At the rev-vdW-DF2 level, the band of the antisymmetric B-H stretch of BH2 bonded to B and N (2 modes per cell) at the reacting site after the step N-H* + B2H6 → N-B2H5* + H2 on β-Si3N4(0001) with 6.0 NH2 and 6.0 NH per nm² (1.5 nm² cell) (remark: not checked against measurements; the product may have lower forms) shows an infrared intensity I_⊥ (per cell, field perpendicular to the surface plane) of 1.8 km/mol. According to BEEF-vdW on rev-vdW-DF2 geometries, an ordered monolayer of the phosphonic acid C6H7O3P (R-PO(OH)2 → RPO3H* + ½ H2, R = phenyl) on unmodified NiAl (110) surface (Γ = 3.46 molecules nm⁻², 2/cell) (remark: not checked against measurements) has an energy change per molecule on reaction of the gas with the uncoated surface (negative if energy is released) of -2.26 eV and a surface work function prior to functionalisation of 4.91 eV. At the GGA-PBEsol level, interstitial Au in cubic Y2O3 (space group Ia-3) (in the lowest form on its migration path) (remark: a rival form or path lies close; not checked against measurements) shows a minimum eigenvalue of the elastic dipole tensor P(q = -1), electron chemical potential at the VBM (positive for a defect that expands the host) of 11.8 eV, an elastic dipole tensor, middle principal component, q = -1, E_F at VBM, positive if the defect expands the lattice of 24.3 eV and a largest elastic dipole eigenvalue at charge -1, Fermi energy at the valence-band maximum (positive if the lattice expands) of 27.3 eV. According to r²SCAN, Ti on Si's site near the interface of Si4O5N2 on Si(001) (3.1 Å into the Si from interface 1) (remark: one site in one model; shallow levels aren't counted) has a charge state stable for all Fermi levels in the Si band gap of 0.00 e.